Simulation summary

1. GeO<sub>8</sub>Pb<sub>2</sub>Si (space group C2/m, no. 12): PET-MAD-S 1.6 (machine-learned potential) bulk modulus 197 GPa
2. Mo<sub>2</sub>NbTa (space group C2/m, no. 12): PET-OMat-S (machine-learned potential) bulk modulus 216 GPa
3. AlInSe<sub>3</sub> (space group R-3, no. 148): PBEsol bulk modulus 71 GPa
4. MgNSbSi (space group P3m1, no. 156): PBEsol bulk modulus 62 GPa
5. Cs<sub>2</sub>HgSe (space group Fm-3m, no. 225), using the Cs<sub>2</sub>HgTe cell parameters: vdW-DF-C09 bulk modulus 13 GPa
6. O<sub>3</sub>SnZn (space group R32, no. 155): MACE-MPA-0 (machine-learned potential) bulk modulus 157 GPa
7. hexagonal close-packed Ni: EAM (force field) bulk modulus 161 GPa [lab value: Ni (fcc, Fm-3m): bulk modulus = 176 GPa (polycrystal)]
8. InN<sub>4</sub>Y<sub>3</sub> (space group Pm-3m, no. 221): LDA bulk modulus 178 GPa
9. Sn3SSeTe (space group P3m1): PBEsol bulk modulus 54 GPa
10. As<sub>3</sub>B<sub>3</sub>GaSb (space group Pmm2, no. 25): MACE-MPA-0 (machine-learned potential) bulk modulus 100 GPa
11. SSe<sub>2</sub>TeZn<sub>4</sub> (space group Amm2, no. 38): LDA bulk modulus 69 GPa
12. NiPtRu<sub>2</sub>Si<sub>4</sub> (space group Pm, no. 6): PET-OMat-S (machine-learned potential) bulk modulus 194 GPa